Calculated properties

* SrCaLaCu$_{2}$ZnSi$_{3}$ (Ama2, no. 40): r2SCAN mass per unit volume 4.61 g/cm^3, E$_{coh}$ 3.99 eV atom⁻¹, electronic density of states at the Fermi level N(E$_{F}$) 0.232 per eV per atom
* Sc$_{3}$Zr$_{6}$C$_{8}$ (scandium zirconium carbide) (P$\bar{3}$1m, no. 162): r2SCAN formation energy -0.83 eV atom⁻¹
* Mo$_{2}$N (molybdenum nitride) (P4/nmm, no. 129): revTPSS formation energy -0.29 eV atom⁻¹; vs experiment: Mo2N (phase not stated): formation enthalpy -19.5 kcal/mol (298.15 K, combustion calorimetry)
* Pt5GeSb (P4/mmm): r2SCAN mass per unit volume 16.74 g/cm^3, energy relative to competing phases 56 meV atom⁻¹, E$_{coh}$ 5.25 eV atom⁻¹, electronic density of states at the Fermi level N(E$_{F}$) 0.46 per eV per atom
* MoSn15Ge16Si32 (P-4): r2SCAN volume 24.0 Å³ per atom
* CsSc$_{4}$Ir$_{12}$Zn$_{2}$Sn$_{2}$ (I4/mmm, no. 139): r2SCAN formation energy -0.52 eV atom⁻¹
* Mg$_{7}$Ni$_{4}$V$_{4}$O$_{17}$ (magnesium nickel vanadium oxide) (P$\bar{1}$, no. 2): HSE06 formation energy -2.43 eV atom⁻¹
* LiMgSbO4 (I-4): HSE06 theoretical E$_{gap}$ 4.43 eV